## an O vacancy near the interface of amorphous La2O3 on amorphous HfO2, 5.8 Å into the amorphous La2O3 from interface 2, at a site bonded to 4 La
r2SCAN results
remark: one site in one model; the glass itself may hold the carrier; a lower electronic state wasn't relaxed; includes a wider rearrangement of the stack; not converged with the cell's size; the same calculation in HSE06 missed its lab check
thermodynamic charge-state transition energy (+1/0) measured from the valence band top of amorphous La₂O₃: 3.06 eV

## near-interfacial V_O defect with one N atom added, a-La₂O₃ on a-SiO₂, 0.5 Å into the amorphous La2O3 from interface 1
r2SCAN results
remark: one site in one model; the glass itself may hold the carrier; includes a wider rearrangement of the stack; the same calculation in HSE06 missed its lab check
thermodynamic charge-state transition energy (+2/+1) measured from the valence band top of amorphous La₂O₃: 0.90 eV